Relaxed structures from a DFT study of these cases:
- an O vacancy with 2 N in place of 2 O beside it near the interface of Al2SiO5 on GaN(0001)
- an O vacancy near the interface of Al2SiO5 on GaN(0001)

They can include metastable forms and reference structures, such as a clean host or a free molecule. Learned potentials proposed many of the starting structures, and made any amorphous part.

A periodic cell (Al30Ga75H4N77O73Si15, charge -1, net moment 1 μB), relaxed in r2SCAN:
274
Lattice="11.4785 0 0 -0.4415 11.47 0 0.5053 -0.5656 23.5528" pbc="T T T"
N 3.58 0.888 0.04
N 0.467 1.639 0.071
N 2.702 3.935 0.073
N 8.066 5.522 0.089
N 10.285 7.816 0.074
N 7.228 8.574 0.053
N 0.979 10.098 0.066
N 9.367 10.843 0.081
Ga 8.442 0.693 0.51
Ga 5.373 1.47 0.508
Ga 10.685 2.986 0.636
Ga 7.56 3.704 0.558
Ga 4.512 4.475 0.573
Ga 1.399 5.255 0.597
Ga 9.878 5.962 0.589
Ga 6.691 6.795 0.631
Ga 3.625 7.479 0.558
Ga 5.838 9.794 0.582
Ga 2.806 10.519 0.604
Ga 2.239 2.169 0.682
Ga 0.585 8.289 0.669
Ga 8.93 9.047 0.721
Ga -0.344 11.356 0.719
N 8.455 0.662 2.493
N 5.385 1.424 2.492
N 7.582 3.72 2.53
N 5.836 9.854 2.547
N 2.288 2.17 2.614
N 10.68 2.96 2.592
N 4.504 4.473 2.555
N 1.418 5.266 2.567
N 9.817 6.013 2.562
N 6.712 6.785 2.592
N 3.611 7.528 2.554
N 0.555 8.304 2.602
N 8.936 9.075 2.643
N 2.751 10.592 2.568
N -0.358 11.354 2.64
Ga 6.699 0.164 3.181
Ga 3.635 0.903 3.202
Ga 0.519 1.682 3.239
Ga 8.899 2.448 3.17
Ga 5.82 3.206 3.175
Ga 2.744 3.977 3.191
Ga 11.135 4.748 3.207
Ga 8.039 5.504 3.184
Ga 4.94 6.257 3.187
Ga 1.876 7.027 3.234
Ga 10.262 7.788 3.228
Ga 7.145 8.568 3.213
Ga 4.07 9.31 3.189
Ga 0.994 10.091 3.235
Ga 9.336 10.874 3.225
N 6.699 0.168 5.144
N 8.905 2.453 5.13
N 5.816 3.215 5.138
N 8.034 5.514 5.148
N 3.623 0.916 5.162
N 0.527 1.683 5.186
N 2.738 3.976 5.157
N 11.132 4.752 5.157
N 4.939 6.268 5.154
N 1.863 7.042 5.182
N 10.253 7.814 5.179
N 7.139 8.576 5.167
N 4.064 9.33 5.158
N 0.981 10.103 5.183
N 9.344 10.878 5.171
Ga 11.561 -0.105 5.809
Ga 8.46 0.682 5.794
Ga 5.378 1.445 5.802
Ga 2.301 2.195 5.806
Ga 10.672 2.968 5.769
Ga 7.578 3.728 5.771
Ga 4.5 4.491 5.802
Ga 1.423 5.253 5.794
Ga 9.802 6.023 5.783
Ga 6.698 6.786 5.789
Ga 3.634 7.547 5.81
Ga 0.546 8.321 5.817
Ga 8.905 9.085 5.793
Ga 5.82 9.853 5.806
Ga 2.748 10.605 5.823
N 8.46 0.696 7.742
N 10.675 2.979 7.713
N 7.571 3.738 7.723
N 1.426 5.264 7.74
N 9.808 6.035 7.731
N 6.69 6.795 7.749
N 8.898 9.093 7.743
N 11.551 -0.108 7.763
N 5.365 1.465 7.755
N 2.291 2.195 7.769
N 4.493 4.499 7.768
N 3.635 7.549 7.762
N 0.556 8.34 7.768
N 5.819 9.866 7.764
N 2.744 10.609 7.786
Ga 11.141 4.755 8.347
Ga 8.029 5.519 8.34
Ga 10.252 7.837 8.344
Ga 6.688 0.196 8.382
Ga 3.621 0.922 8.431
Ga 0.499 1.691 8.352
Ga 8.912 2.49 8.359
Ga 5.82 3.24 8.425
Ga 2.728 3.987 8.408
Ga 4.936 6.274 8.437
Ga 1.873 7.042 8.398
Ga 7.137 8.576 8.4
Ga 4.065 9.319 8.435
Ga 0.978 10.125 8.441
Ga 9.325 10.878 8.392
N 6.67 0.235 10.319
N 0.46 1.687 10.291
N 8.934 2.524 10.297
N 11.153 4.766 10.293
N 8.058 5.541 10.273
N 1.877 7.042 10.333
N 10.272 7.86 10.277
N 9.282 10.892 10.341
N 3.606 0.924 10.396
N 5.816 3.266 10.396
N 2.698 3.982 10.374
N 4.94 6.257 10.414
N 7.122 8.569 10.363
N 4.075 9.294 10.384
N 0.969 10.154 10.435
Ga 9.832 6.073 10.791
Ga 8.421 0.771 10.93
Ga 2.205 2.175 10.903
Ga 10.689 3.007 10.939
Ga 6.725 6.759 10.95
Ga 0.557 8.323 10.928
Ga 11.486 -0.073 10.974
Ga 5.371 1.482 11.043
Ga 7.613 3.777 11.04
Ga 4.454 4.493 11.047
Ga 1.404 5.29 11.007
Ga 8.905 9.079 10.99
Ga 5.825 9.902 10.955
Ga 3.615 7.529 11.128
Ga 2.787 10.587 11.078
H 9.023 8.969 12.515
O 9.935 6.003 12.65
O 8.457 1.16 12.749
O 1.959 2.02 12.749
O 0.875 8.169 12.742
O 6.053 10.384 12.699
O 11.121 0.21 12.798
O 10.986 3.179 12.838
O 6.976 6.391 12.783
O 3.285 10.308 12.819
O 5.121 1.778 12.868
O 3.999 4.199 12.891
O 1.149 5.425 12.895
O 3.531 7.086 12.902
Al 3.485 2.299 13.549
Al 11.029 4.863 13.542
Al 8.495 5.871 13.63
Al 9.545 0.107 13.672
Al 0.254 1.711 13.732
Al 2.094 6.69 13.793
Al 8.707 2.576 14.146
Si 0.521 8.913 14.139
Si 6.424 10.024 14.182
O 1.184 10.378 14.213
O 8.099 10.177 14.274
Si 2.8 10.7 14.295
Si 4.187 4.767 14.422
Al 6.332 6.992 14.379
O 3.732 0.789 14.542
Al 5.64 1.273 14.541
O 10.468 8.909 14.512
N 9.165 4.398 14.557
O 10.015 1.463 14.68
O 5.915 8.611 14.69
O 5.509 5.541 14.844
O 8.127 7.197 14.784
N 7.116 2.316 14.922
O 3.902 3.24 15.068
O 2.925 5.568 15.122
O 1.245 7.729 15.075
O 6.283 -0.32 15.235
O 1.096 1.73 15.226
Al 8.895 8.762 15.155
O 11.327 5.513 15.265
O 3.314 10.007 15.654
Si 9.936 4.873 16.012
Al 0.244 6.91 16.417
O 5.289 1.669 16.518
Si 6.824 2.47 16.538
Al 1.173 0.904 16.704
O 8.871 9.497 16.673
Al 3.598 2.53 16.797
O 0.823 10.629 16.787
O 9.612 6.253 16.854
O 10.394 3.707 16.988
Al 2.885 5.154 17.014
Al 6.215 -0.081 17.056
O 1.944 3.568 17.157
Al 2.839 10.645 17.221
O 2.869 0.98 17.262
O 6.937 3.857 17.301
O 1.537 6.266 17.426
O 11.282 8.23 17.46
O 7.385 1.242 17.564
O 4.249 3.994 17.641
O 3.927 6.641 17.698
O 6.722 6.772 17.701
Al 0.356 3.274 17.868
O 6.668 10.01 17.925
Si 0.495 9.558 17.966
O 11.659 1.486 18.084
Si 8.305 9.71 18.144
O 4.399 10.861 18.095
Al 8.454 6.672 18.217
O 2.141 9.174 18.203
Si 5.352 6.893 18.529
Al 2.462 7.429 18.46
Al 5.761 4.093 18.586
O 9.268 -0.354 18.79
O 8.507 8.303 18.93
Al 10.798 0.334 19.213
O 8.877 5.269 19.238
O 11.337 10.36 19.169
O 4.943 8.279 19.287
Al 5.428 10.012 19.281
Al 7.615 1.585 19.355
O 9.174 2.503 19.378
O 11.412 4.066 19.414
O 5.458 5.577 19.548
O 6.287 2.772 19.63
Si 9.753 4.017 19.662
O 6.906 0.06 20.049
O 2.082 6.96 20.029
O 10.722 0.944 20.96
O 5.292 9.942 21.145
O 7.7 1.905 21.348
O 1.472 2.521 21.294
O 10.028 3.794 21.322
O 2.331 4.697 21.262
O 9.382 7.237 21.347
O 1.8 -0.397 21.354
O 4.634 2.602 21.383
Al 0.447 4.189 21.399
O 6.338 7.448 21.369
O 2.901 8.951 21.416
O 7.968 9.81 21.353
Si 6.277 2.884 21.462
O 6.716 4.436 21.502
Al 5.668 5.821 21.514
O 0.335 6.029 21.481
Si 2.385 6.326 21.477
O 4.04 6.613 21.503
O 0.197 8.651 21.457
Si 6.688 10.757 21.521
Al 9.448 2.104 21.588
Al 4.586 8.362 21.588
Al 7.919 8.093 21.691
Al 0.861 0.967 21.76
Al 3.07 3.188 21.772
Si 1.508 9.557 21.842
Si 10.877 7.293 21.869
H 4.032 0.319 22.572
H 8.535 4.957 22.62
H 9.88 10.211 22.614
N 7.153 -0.385 23.289
N 6.318 2.65 23.413
N 2.313 6.484 23.377
N 9.453 1.899 23.476
N 11.685 4.133 23.459
N 5.474 5.678 23.538
N 4.616 8.686 23.536

A periodic cell (Al30Ga75H4N77O73Si15, charge -2), relaxed in r2SCAN:
274
Lattice="11.4785 0 0 -0.4415 11.47 0 0.5053 -0.5656 23.5528" pbc="T T T"
N 3.594 0.895 0.04
N 0.485 1.648 0.071
N 2.729 3.939 0.059
N 8.083 5.531 0.09
N 10.298 7.826 0.069
N 7.243 8.593 0.052
N 0.993 10.107 0.064
N 9.378 10.855 0.081
Ga 8.447 0.706 0.505
Ga 5.387 1.481 0.514
Ga 3.65 7.486 0.544
Ga 10.699 2.995 0.636
Ga 7.57 3.709 0.559
Ga 4.54 4.478 0.562
Ga 1.422 5.258 0.589
Ga 9.896 5.967 0.585
Ga 6.711 6.807 0.626
Ga 5.85 9.814 0.576
Ga 2.823 10.523 0.6
Ga 2.256 2.179 0.681
Ga 0.601 8.294 0.663
Ga 8.945 9.058 0.722
Ga -0.332 11.366 0.718
N 8.46 0.664 2.494
N 5.391 1.426 2.499
N 7.591 3.72 2.533
N 3.622 7.526 2.546
N 5.843 9.856 2.547
N 2.295 2.174 2.614
N 10.687 2.962 2.594
N 4.516 4.474 2.551
N 1.428 5.264 2.563
N 9.827 6.013 2.56
N 6.723 6.786 2.588
N 0.564 8.303 2.598
N 8.946 9.076 2.643
N 2.758 10.594 2.566
N -0.352 11.358 2.639
Ga 6.704 0.165 3.186
Ga 3.641 0.904 3.207
Ga 0.526 1.686 3.243
Ga 8.906 2.449 3.176
Ga 5.829 3.208 3.184
Ga 2.757 3.979 3.194
Ga 11.144 4.747 3.213
Ga 8.048 5.502 3.187
Ga 4.951 6.255 3.189
Ga 1.886 7.026 3.231
Ga 10.271 7.785 3.229
Ga 7.152 8.566 3.211
Ga 4.076 9.309 3.185
Ga 0.999 10.091 3.233
Ga 9.341 10.879 3.227
N 8.905 2.446 5.137
N 5.822 3.21 5.147
N 8.037 5.501 5.149
N 6.696 0.161 5.15
N 3.621 0.913 5.167
N 0.525 1.682 5.189
N 2.745 3.972 5.159
N 11.133 4.743 5.164
N 4.944 6.258 5.156
N 1.865 7.035 5.179
N 10.254 7.803 5.179
N 7.14 8.562 5.164
N 4.059 9.321 5.152
N 0.976 10.1 5.18
N 9.342 10.876 5.172
Ga 11.558 -0.105 5.815
Ga 8.456 0.678 5.807
Ga 5.376 1.443 5.816
Ga 2.297 2.195 5.813
Ga 10.667 2.961 5.793
Ga 7.583 3.719 5.798
Ga 4.506 4.482 5.823
Ga 1.425 5.245 5.801
Ga 9.797 6.011 5.797
Ga 6.705 6.769 5.803
Ga 3.638 7.535 5.813
Ga 0.547 8.315 5.818
Ga 8.905 9.079 5.787
Ga 5.817 9.838 5.799
Ga 2.745 10.598 5.821
N 10.659 2.967 7.738
N 7.577 3.716 7.746
N 1.424 5.25 7.743
N 9.793 6.016 7.741
N 8.891 9.081 7.729
N 11.538 -0.108 7.769
N 8.441 0.679 7.753
N 5.353 1.458 7.769
N 2.275 2.196 7.771
N 4.5 4.48 7.787
N 6.698 6.762 7.758
N 3.633 7.529 7.761
N 0.55 8.331 7.765
N 5.805 9.831 7.751
N 2.729 10.599 7.779
Ga 10.239 7.822 8.336
Ga 6.66 0.158 8.366
Ga 3.593 0.916 8.425
Ga 0.492 1.689 8.383
Ga 8.898 2.466 8.422
Ga 2.731 3.981 8.435
Ga 11.137 4.748 8.36
Ga 8.024 5.482 8.414
Ga 1.869 7.028 8.401
Ga 7.135 8.547 8.395
Ga 4.045 9.305 8.431
Ga 0.96 10.121 8.445
Ga 9.311 10.861 8.391
Ga 5.84 3.233 8.482
Ga 4.941 6.257 8.455
N 6.603 0.163 10.299
N 0.454 1.69 10.323
N 11.15 4.768 10.3
N 8.054 5.481 10.346
N 1.867 7.034 10.329
N 10.252 7.85 10.254
N 7.12 8.535 10.341
N 9.252 10.864 10.339
N 3.55 0.913 10.379
N 8.923 2.45 10.364
N 5.849 3.241 10.442
N 2.704 3.985 10.398
N 4.945 6.241 10.426
N 4.034 9.281 10.374
N 0.93 10.159 10.432
Ga 9.819 6.066 10.802
Ga 8.347 0.697 10.888
Ga 0.531 8.316 10.9
Ga 5.796 9.828 10.944
Ga 11.443 -0.068 10.988
Ga 5.312 1.462 10.951
Ga 2.193 2.19 10.966
Ga 10.671 3.016 10.956
Ga 1.403 5.289 11.032
Ga 6.732 6.731 10.985
Ga 8.89 9.05 10.994
Ga 4.483 4.467 11.073
Ga 3.608 7.514 11.119
Ga 2.749 10.579 11.088
Ga 7.684 3.713 11.388
H 9.037 8.966 12.521
O 9.99 6.125 12.657
O 0.808 8.168 12.692
O 5.995 10 12.737
O 10.953 0.3 12.785
O 7.939 0.765 12.772
O 5.102 1.571 12.824
O 1.971 2.09 12.803
O 11.023 3.319 12.824
O 7.005 6.551 12.844
O 3.21 10.344 12.832
O 4.126 4.158 12.918
O 1.198 5.463 12.926
O 3.58 7.112 12.896
Al 11.055 4.981 13.582
Al 9.373 0.2 13.673
Al 11.629 1.816 13.713
Al 3.551 2.172 13.652
Al 8.557 6.088 13.657
Al 6.477 1.178 13.839
Al 2.216 6.645 13.838
Al 8.607 3.038 14.059
Si 0.51 8.841 14.113
Si 6.414 9.916 14.247
O 1.065 10.335 14.201
O 8.11 10.149 14.326
Si 2.68 10.711 14.309
O 9.774 1.722 14.41
Si 4.27 4.705 14.455
Al 6.335 7.023 14.486
O 3.351 0.781 14.644
N 9.21 4.657 14.629
O 10.507 8.656 14.634
N 7.095 2.495 14.867
O 5.569 5.524 14.879
O 8.112 7.303 14.882
O 1.373 7.74 15.033
O 5.893 8.609 14.973
O 6.346 -0.214 15.079
O 3.925 3.22 15.109
O 3.011 5.555 15.134
O 0.786 1.769 15.292
O 11.391 5.594 15.33
Al 8.943 8.819 15.281
O 3.267 9.986 15.633
Si 9.976 5.019 16.092
Al 0.362 7.006 16.386
Si 6.775 2.512 16.487
Al 1.166 0.95 16.713
O 5.304 1.72 16.713
O 9.013 9.711 16.73
Al 3.656 2.525 16.821
O 0.833 10.674 16.803
O 9.611 6.369 16.922
Al 6.165 0.031 16.955
O 10.39 3.817 17.046
Al 2.921 5.166 17.03
O 1.949 3.605 17.154
Al 2.826 10.682 17.187
O 2.847 1.021 17.302
O 6.94 3.894 17.267
O 7.479 1.272 17.428
O 1.602 6.322 17.424
O 11.335 8.262 17.463
O 4.252 4.022 17.682
O 3.971 6.678 17.716
O 6.764 6.829 17.742
Al 0.369 3.32 17.866
O 6.683 10.096 17.86
Si 0.499 9.606 17.981
O 4.401 10.861 18.026
O 11.662 1.537 18.11
O 2.144 9.23 18.244
Si 8.31 9.846 18.155
Al 8.482 6.755 18.276
Al 2.506 7.48 18.47
Al 5.796 4.087 18.579
Si 5.386 6.917 18.551
O 9.197 -0.191 18.864
O 8.513 8.425 18.923
Al 10.796 0.411 19.227
Al 7.709 1.522 19.237
Al 5.439 10.063 19.23
O 11.261 10.391 19.153
O 8.903 5.326 19.278
O 4.974 8.312 19.308
O 9.205 2.536 19.388
O 11.437 4.095 19.438
O 6.383 2.759 19.602
O 5.501 5.584 19.552
Si 9.772 4.057 19.669
O 6.867 0.083 20.005
O 2.108 6.976 20.03
O 10.749 0.977 20.98
O 5.295 9.976 21.137
O 1.813 -0.39 21.344
O 1.508 2.532 21.291
O 4.672 2.633 21.337
O 10.039 3.815 21.332
O 2.352 4.715 21.263
O 9.395 7.295 21.335
O 7.967 9.864 21.349
O 7.725 1.85 21.363
Si 6.327 2.87 21.403
Al 0.466 4.205 21.387
O 6.37 7.46 21.363
O 2.919 8.955 21.422
O 6.759 4.427 21.492
Al 5.711 5.822 21.5
O 0.334 6.04 21.474
Si 2.425 6.342 21.472
O 4.078 6.623 21.496
O 0.217 8.664 21.451
Si 6.68 10.81 21.499
Al 9.46 2.123 21.587
Al 4.618 8.38 21.558
Al 7.932 8.144 21.692
Al 0.89 0.984 21.76
Al 3.106 3.203 21.754
Si 1.527 9.567 21.84
Si 10.891 7.31 21.861
H 4.05 0.324 22.572
H 8.548 4.957 22.621
H 9.893 10.226 22.613
N 7.157 -0.371 23.29
N 6.336 2.652 23.408
N 2.335 6.493 23.37
N 9.47 1.912 23.481
N 11.706 4.141 23.457
N 5.499 5.682 23.527
N 4.635 8.694 23.526

A periodic cell (Al30Ga75H4N77O73Si15, charge -1, net moment 1 μB), relaxed in r2SCAN:
274
Lattice="11.4785 0 0 -0.4415 11.47 0 0.5053 -0.5656 23.5528" pbc="T T T"
N 3.581 0.896 0.037
N 7.229 8.59 0.047
N 0.472 1.649 0.064
N 2.711 3.942 0.061
N 8.071 5.53 0.089
N 10.286 7.826 0.067
N 0.978 10.11 0.06
N 9.367 10.855 0.08
Ga 8.436 0.701 0.509
Ga 5.374 1.479 0.511
Ga 3.633 7.487 0.545
Ga 10.691 2.995 0.637
Ga 7.56 3.711 0.56
Ga 4.524 4.479 0.56
Ga 1.407 5.261 0.589
Ga 9.884 5.969 0.583
Ga 6.7 6.808 0.624
Ga 5.838 9.809 0.574
Ga 2.808 10.525 0.595
Ga 2.242 2.178 0.676
Ga 0.587 8.298 0.661
Ga 8.932 9.058 0.716
Ga -0.344 11.368 0.715
N 8.452 0.665 2.495
N 5.382 1.428 2.496
N 7.582 3.722 2.533
N 4.506 4.475 2.548
N 3.611 7.53 2.545
N 5.834 9.858 2.544
N 2.285 2.175 2.61
N 10.68 2.963 2.594
N 1.418 5.267 2.563
N 9.818 6.015 2.559
N 6.715 6.789 2.587
N 0.555 8.307 2.596
N 8.937 9.079 2.639
N 2.748 10.596 2.562
N -0.36 11.361 2.638
Ga 6.697 0.166 3.179
Ga 3.631 0.906 3.198
Ga 0.518 1.687 3.24
Ga 8.899 2.45 3.17
Ga 5.82 3.209 3.176
Ga 2.745 3.98 3.185
Ga 11.135 4.749 3.207
Ga 8.04 5.505 3.181
Ga 4.941 6.259 3.177
Ga 1.876 7.029 3.225
Ga 10.262 7.79 3.222
Ga 7.144 8.571 3.204
Ga 4.067 9.312 3.179
Ga 0.991 10.095 3.228
Ga 9.334 10.879 3.223
N 6.694 0.165 5.146
N 8.902 2.45 5.135
N 5.816 3.213 5.142
N 8.032 5.506 5.148
N 4.937 6.265 5.145
N 4.056 9.327 5.149
N 3.615 0.916 5.161
N 0.52 1.685 5.189
N 2.735 3.975 5.152
N 11.128 4.745 5.16
N 1.858 7.038 5.176
N 10.249 7.809 5.176
N 7.136 8.571 5.159
N 0.972 10.104 5.178
N 9.339 10.88 5.172
Ga 11.555 -0.102 5.81
Ga 8.454 0.681 5.798
Ga 5.371 1.441 5.797
Ga 2.294 2.197 5.805
Ga 10.664 2.964 5.783
Ga 7.579 3.722 5.779
Ga 4.496 4.49 5.796
Ga 1.418 5.249 5.791
Ga 9.798 6.017 5.782
Ga 6.696 6.78 5.781
Ga 3.631 7.542 5.8
Ga 0.542 8.32 5.808
Ga 8.901 9.084 5.781
Ga 5.814 9.845 5.792
Ga 2.741 10.602 5.811
N 10.657 2.969 7.736
N 7.573 3.722 7.74
N 1.417 5.253 7.739
N 9.801 6.023 7.731
N 6.69 6.779 7.74
N 8.892 9.088 7.731
N 5.809 9.844 7.75
N 11.541 -0.103 7.77
N 8.446 0.687 7.754
N 5.352 1.452 7.754
N 2.277 2.198 7.771
N 4.486 4.493 7.762
N 3.63 7.537 7.753
N 0.549 8.336 7.76
N 2.732 10.603 7.775
Ga 8.024 5.508 8.35
Ga 10.242 7.829 8.326
Ga 6.669 0.169 8.363
Ga 3.598 0.916 8.417
Ga 0.494 1.694 8.374
Ga 8.902 2.471 8.4
Ga 5.812 3.233 8.413
Ga 2.725 3.987 8.416
Ga 11.135 4.747 8.356
Ga 4.937 6.265 8.431
Ga 1.867 7.033 8.385
Ga 7.134 8.56 8.387
Ga 4.05 9.311 8.419
Ga 0.966 10.124 8.433
Ga 9.316 10.867 8.387
N 6.63 0.182 10.303
N 0.458 1.699 10.322
N 11.146 4.756 10.306
N 8.052 5.521 10.289
N 1.868 7.034 10.317
N 10.257 7.849 10.251
N 7.125 8.548 10.344
N 9.266 10.877 10.341
N 3.571 0.914 10.381
N 8.916 2.474 10.376
N 5.802 3.246 10.379
N 2.7 3.992 10.386
N 4.948 6.245 10.405
N 4.049 9.285 10.365
N 0.946 10.159 10.427
Ga 9.828 6.068 10.787
Ga 8.37 0.701 10.916
Ga 2.211 2.192 10.937
Ga 0.539 8.319 10.889
Ga 5.803 9.845 10.943
Ga 11.465 -0.067 10.969
Ga 5.331 1.458 10.954
Ga 10.68 3.011 10.987
Ga 1.4 5.293 11.02
Ga 6.723 6.753 10.966
Ga 8.901 9.058 10.988
Ga 7.588 3.764 11.071
Ga 4.461 4.489 11.061
Ga 3.611 7.519 11.094
Ga 2.764 10.575 11.084
H 9.061 8.966 12.512
O 9.965 6.043 12.644
O 0.824 8.158 12.684
O 6.052 10.125 12.72
O 11.019 0.314 12.776
O 8.087 0.839 12.811
O 5.222 1.624 12.834
O 2.036 2.077 12.782
O 7 6.478 12.816
O 3.264 10.319 12.817
O 11.012 3.235 12.884
O 4.134 4.144 12.911
O 1.186 5.443 12.922
O 3.588 7.079 12.864
Al 3.632 2.193 13.636
Al 11.058 4.939 13.587
Al 8.535 6 13.642
Al 9.472 0.127 13.696
Al 0.342 1.763 13.681
Al 6.601 1.202 13.848
Al 2.209 6.655 13.803
Si 0.54 8.879 14.089
Si 6.453 9.932 14.229
O 1.114 10.369 14.157
O 8.148 10.104 14.304
Si 2.74 10.717 14.29
Si 4.256 4.722 14.449
Al 6.344 7.009 14.454
O 3.44 0.784 14.599
N 9.257 4.603 14.637
O 10.535 8.719 14.612
O 9.935 1.465 14.694
Al 8.917 2.84 14.744
O 8.132 7.254 14.836
O 5.563 5.527 14.87
O 5.906 8.604 14.892
N 7.205 2.469 14.963
O 1.429 7.791 15.005
O 6.409 -0.207 15.087
O 3.942 3.237 15.109
O 2.993 5.565 15.118
O 0.94 1.826 15.273
O 11.367 5.695 15.328
Al 8.963 8.767 15.275
O 3.292 10.001 15.632
Si 9.986 5.096 16.102
Al 0.467 7.065 16.354
Si 6.719 2.496 16.553
Al 1.158 0.949 16.7
O 5.267 1.702 16.692
O 8.96 9.636 16.733
Al 3.622 2.527 16.814
O 0.818 10.671 16.764
O 10.383 3.786 16.929
Al 6.157 0.005 16.964
Al 2.919 5.17 17.043
O 9.511 6.362 16.951
O 1.926 3.625 17.154
Al 2.821 10.686 17.184
O 2.83 1.017 17.301
O 6.893 3.894 17.294
O 1.619 6.345 17.43
O 11.315 8.268 17.412
O 7.427 1.266 17.486
O 4.227 4.01 17.694
O 3.971 6.67 17.707
Al 0.339 3.32 17.845
O 6.737 6.839 17.757
Si 0.484 9.608 17.949
O 6.656 10.075 17.875
O 4.385 10.865 18.038
O 11.625 1.536 18.071
O 2.127 9.23 18.218
Si 8.284 9.816 18.166
Al 8.435 6.747 18.321
Al 2.534 7.498 18.49
Al 5.755 4.092 18.613
Si 5.364 6.92 18.565
O 9.19 -0.222 18.847
O 8.482 8.414 18.968
O 11.26 10.395 19.125
Al 10.774 0.403 19.21
Al 5.415 10.062 19.246
Al 7.671 1.541 19.288
O 8.86 5.311 19.303
O 4.913 8.312 19.309
O 9.181 2.54 19.355
O 11.39 4.105 19.397
O 6.342 2.763 19.623
O 5.469 5.589 19.567
Si 9.739 4.048 19.684
O 6.857 0.08 20.025
O 2.098 6.977 20.032
O 10.731 0.973 20.965
O 5.285 9.966 21.141
O 1.793 -0.391 21.335
O 1.483 2.536 21.283
O 10.036 3.796 21.333
O 2.335 4.714 21.261
O 9.381 7.28 21.337
O 7.721 1.871 21.351
O 4.652 2.633 21.356
Si 6.306 2.878 21.428
Al 0.453 4.205 21.394
O 6.353 7.462 21.354
O 0.2 8.662 21.446
O 2.903 8.962 21.418
O 7.962 9.86 21.358
O 6.74 4.434 21.5
Al 5.692 5.826 21.515
O 0.32 6.037 21.469
Si 2.407 6.341 21.477
O 4.059 6.624 21.507
Si 6.67 10.796 21.509
Al 9.455 2.109 21.607
Al 4.596 8.379 21.566
Al 7.92 8.138 21.682
Al 0.872 0.983 21.752
Al 3.084 3.203 21.757
Si 1.508 9.568 21.835
Si 10.877 7.307 21.859
H 4.038 0.326 22.569
H 8.534 4.96 22.62
H 9.879 10.226 22.612
N 7.145 -0.371 23.292
N 6.326 2.652 23.407
N 2.318 6.494 23.372
N 9.458 1.908 23.489
N 11.692 4.141 23.458
N 5.486 5.684 23.533
N 4.619 8.694 23.527
